Calculated properties

Ga2TeS4 (C2/m) was studied in rVV10 (remark: without LO-TO splitting), where its top optical phonon equals 377 cm-1.

Within AM05, rock salt NSc ((110) plane strained biaxially by +3%, remaining dimensions unchanged) is found to have a density of states within about 0.2 eV of the Fermi level of 0.022 states/eV per atom.